Simulation summary

optB88-vdW on rev-vdW-DF2 geometries predicts that an ordered monolayer of the amine C10H6F17N (R-NH2 → RNH2*, R = 1H,1H,2H,2H-perfluorodecyl) on bare Cu(110) substrate (remark: not checked against measurements; a thicker slab binds a little more weakly; a small difference, which magnifies errors) has a differential reaction energy per molecule from 2.79 to 3.19 molecules/nm² (negative = favorable) of -1.9 eV and a differential reaction energy per molecule from 3.19 to 3.72 molecules/nm² (negative = favorable) of -2.4 eV.

rev-vdW-DF2 predicts that an ordered monolayer of the phosphonic acid C12H27O3P (R-PO(OH)2 → RPO3H* + ½ H2, R = dodecyl) on bare Ti(0001) substrate (remark: not checked against measurements; r2SCAN+rVV10's magnetism here may be an artefact; a small difference, which magnifies errors; at one density or more, a packing that reacted further is lower, so the layer may not last; at one density or more, without spin, though the layer may be magnetic) has a differential reaction energy per molecule from 3.37 to 3.85 molecules/nm² (negative = favorable) of -4.2 eV.